DFT results

## monoclinic SnF4 in C2/c, #15, P = 3 GPa
HISS results
remark: doubtful
reciprocal of the direction-averaged inverse hole effective mass: 2.463 m0